Compound  System  Method  Remark  (+2/+1) charge transition level above the a-InGaZnO₄ VBM [eV]
an O vacancy with added H near the interface of amorphous SiO2 on amorphous InGaZnO4 (model 2)  1.7 Å into the amorphous SiO2 from interface 1  TASK  one site in one model; a metastable level in HSE06; the passivant doesn't stay bonded at the defect; a nearby site is lower; a lower state of another sort isn't counted; includes a wider rearrangement of the stack; the same calculation in HSE06 missed its lab check  1.19